Computed values

coherent epitaxial Pd film on Zr(0001)
functional: RPBE
remark: the same calculation in r2SCAN+rVV10 missed its lab check on wetting; the slab's magnetism may be an artefact; this method wrongly makes the bulk metal magnetic
ΔE per atom for adding monolayer 1 from unstrained bulk metal (< 0 for wetting): -1.16 eV
formation energy per atom of monolayer 2 relative to the unstrained bulk metal: 0.59 eV
formation energy per atom of monolayer 3 relative to the unstrained bulk metal: 0.29 eV
change in surface energy on adding the first monolayer, relative to the bulk metal: -2.02 J/m^2

pseudomorphic Ge$_{0.875}$Sn$_{0.125}$(001)-2×1 on the Ge lattice (−1.9% strain), with co-adsorbed H on sites surrounding the reaction site, reaction Ge2H6(g) → GeH3* + GeH3* (dissociative adsorption) at the two atoms of one dimer (bare Ge and bare Ge), surface cell area 2.56 nm²
functional: transition-state theory on HSE06-D3(BJ)//r2SCAN+rVV10
remark: r2SCAN+rVV10 missed its lab check on barriers; one random arrangement of the alloy
decadic logarithm of the rate per available site in 1/s, from the gas phase over the barrier, at 1 Torr and 300 °C: 2.2
decadic logarithm of the rate per available site in 1/s, from the gas phase over the barrier, at 1 Torr and 400 °C: 2.1
decadic logarithm of the rate per available site in 1/s, from the gas phase over the barrier, at 1 Torr and 500 °C: 2.0
log10(k/s⁻¹) from the adsorbed state at 300 °C: 7.2
log10(k/s⁻¹) from the adsorbed state at 400 °C: 7.9
log10(k/s⁻¹) from the adsorbed state at 500 °C: 8.5

gas-phase ion-pair formation e⁻ + Zn(OMe)2 → Zn(OMe)⁻ + OCH3⁺ (rearranged) + e⁻
functional: CCSD(T)//ωB97X-D3(BJ)
remark: not checked against measurements
0 K thermochemical threshold energy: 9.16 eV

bare Mo(110), acetylacetone (enol) adsorbed, 1.12 nm² cell
functional: transition-state theory on optB88-vdW//r2SCAN+rVV10
remark: not checked against measurements
Arrhenius activation energy E$_{a}$,des for desorption of the intact molecule, T = 250 °C: 2.46 eV
base-10 logarithm of the rate constant for desorption of the intact molecule in s⁻¹ at 150 °C: -9.0
base-10 logarithm of the rate constant for desorption of the intact molecule in s⁻¹ at 250 °C: -3.3
base-10 logarithm of the rate constant for desorption of the intact molecule in s⁻¹ at 350 °C: 0.4
base-10 logarithm of the rate constant for desorption of the intact molecule in s⁻¹ at 450 °C: 3.1

the Σ7 (321)[-111] symmetric tilt grain boundary in rock-salt TaC
functional: LAK + Landauer transport
remark: the same calculation in r2SCAN missed its lab check on pure metals' clean boundaries
RA product: 1.43 fΩ m²
average electron reflection coefficient: 61.3 %
Landauer G/A: 0.4299 ×10¹⁵ S/m²

gas-phase dissociative electron attachment e⁻ + ZnMe(SiH3) → ZnMe + SiH3⁻
functional: CCSD(T)//ωB97X-D3(BJ)
remark: not checked against measurements
0 K thermochemical threshold energy: 1.65 eV

IrH adsorbed on Al/Ir-terminated IrAl(110)
functional: rev-vdW-DF2
shortest Ir–Al bond length between adsorbate and surface: 2.36 Å
shortest Ir(adsorbate)–Ir(surface) bond length: 2.62 Å
Ir–H bond distance in the adsorbate: 1.62 Å

the gas-phase dissociative ionization e⁻ + Si2F6 → SiF3SiF2 + F⁺ + 2 e⁻, parent molecule: hexafluorodisilane
functional: ωB97M-V//ωB97X-D3(BJ)
remark: not checked against measurements
0 K thermochemical threshold energy: 24.25 eV

NiAs-type RhBi, geometry optimized at the r²SCAN level
functional: PBEsol + Boltzmann transport with a constant mean free path
remark: the same calculation in r2SCAN missed its lab check; the lattice has imaginary phonons at 295 K in one or more functionals; the mean Hall coefficient's sign depends on the scattering that is assumed
apparent carrier conc. n$_{Hall}$ at 295 K (from magnitude of avg. R$_{H}$): 121 ×10²² cm⁻³
Hall mobility per nanometre of carrier mean free path (T = 295 K): 0.0562 cm² V⁻¹ s⁻¹

beta-Ga2O3 [C2/m], Cr on Ga's site, charge 0, spin 3/2, on the Ga site with 6 O at a mean 2.00 Å, about Cs symmetry, nucleus: O with 2 Ga at 1.83 Å and 1 Cr at 1.96 Å, 1.96 Å from the atom with the most spin
functional: hybrid DFT (HSE06)
isotropic ¹⁷O HFCC: 3.71 MHz
anisotropic ¹⁷O hyperfine coupling constant b (A∥ = a + 2b): -1.16 MHz
electric quadrupole interaction constant eQV_zz/h of O-17: 6.40 MHz
asymmetry of the EFG tensor: 0.11
integrated spin magnetization in the atom's Voronoi volume: 0.029 electrons
s contribution to the site's PAW-sphere spin magnetisation: -0.001 electrons

HfO$_{2}$/SiO$_{2}$ (Al-doped) on Si(001), Si atom (bonded to 4 O at 1.60 to 1.68 Å; 1.4 Å into the amorphous SiO2 from the SiO2/HfO2 interface nearest the channel's lower face) in a stack
functional: HSE06 ΔSCF
remark: atoms' shifts narrowly missed their lab check; one small model of the interface; the frozen core made Si's shifts 12% too large in test molecules; includes this model's interface dipole
Si 2p core-level shift with respect to the mean binding energy in the silicon interior: 4.49 eV

aqueous oxidation of the Si-Si bond of SiH(OH)-Si on an edge of a ten-atom cage cut from silicon and capped with H, as on a (100) face (a cluster model of silicon) by peracetic acid, 3 additional explicit water molecules, 1 M etchant, stepwise oxidation, alternative to the lowest pathway found
functional: ωB97M-V/SMD//B3LYP-D4
remark: this method missed its lab check
ΔG‡(25 °C, largest rise from reactants or any earlier minimum): 93.8 kJ/mol

alpha-quartz SiO$_{2}$, C-Mg pair (C$_{Si}$–Mg$_{Si}$), charge -1, spin 1/2, about C1 symmetry, nucleus: Si with 4 O at 1.60 to 1.66 Å, 1.66 Å from the atom with the most spin
functional: PBEsol on HSE06 geometries
remark: the isotropic part lacks core polarization
²⁹Si isotropic hyperfine coupling constant: 35.2 MHz
axial component b of the ²⁹Si hyperfine tensor (A∥ = a + 2b): -0.68 MHz

CCHCCCH(C)O* dissociation into CCHCC* and CCHO* on Ru(10$\bar{1}$5)
functional: r2SCAN+rVV10//rev-vdW-DF2
remark: the same calculation in rev-vdW-DF2 missed its lab check
activation energy (E$_{a}$) relative to the adsorbed reactant state: 0.50 eV

one Ta atom filling a single Ru vacancy 1.3 Å beneath the Al-terminated (100) facet of RuAl
functional: rev-vdW-DF2
remark: this method missed its lab check on pure metals
substitution energy E$_{sub}$ (Ta on the Ru site, elemental solid reference states): 1.49 eV
E$_{seg}$ (vs. equivalent site 4.3 Å deep, negative when this site is preferred): 1.02 eV

reaction of the F⁻ anion with GeH(OH)$_{2}$–SiH$_{3}$ (model compound for SiGe) that cleaves the Ge–Si linkage in water, 3 additional explicit water molecules, 1 M etchant, associative mechanism
functional: r2SCAN-D4/SMD//B3LYP-D4
remark: this method missed its lab check
Gibbs free energy of association of the separated reactants into the reactant complex at 25 °C: 13.9 kJ/mol
Gibbs energy of activation Δ‡G for TS1 measured from the isolated reactants (formation of the Ge-F bond, 25 °C): 37.6 kJ/mol
relative Gibbs energy of intermediate 1 (adduct, 25 °C, separated reactants = 0): 26.8 kJ/mol
relative free energy of TS2 at 25 °C (Ge-Si cleavage, separated reactants taken as zero): 123.9 kJ/mol
G$_{rel}$ of intermediate 2 after bond scission and attachment of a new group to the center (25 °C, reference: separated reactants): 114.1 kJ/mol
Gibbs free energy of TS3 (H transfer) relative to the separated reactants at 25 °C: 110.6 kJ/mol